compound & space group & case & theory & remark & result \\
\hline
ordered Mo$_{0.25}$W$_{0.75}$Rh$_2$ & No. 8 & - & HSE06 hybrid DFT & doubtful: it includes the strain energy of another functional's geometry & MoRh$_2$–WRh$_2$ mixing energy (Cmcm endmembers as reference) -0.505 meV/atom \\
SnNi$_3$ (100) surface & No. 139 & 3.8 Å thick film & DFT (PBEsol) & - & work function φ 4.65 eV \\
GaBa$_5$Si$_2$ & No. 140 & neutral native silicon interstitial (Si$_\text{i}$), 32-atom host supercell & HSE06 hybrid DFT & - & density of electronic states g(E) within roughly 0.4 eV on either side of the Fermi level 0.600 states/eV per atom \\
InRbBr$_2$ & No. 15 & - & DFT (PBEsol) & - & incompressibility 12 GPa \\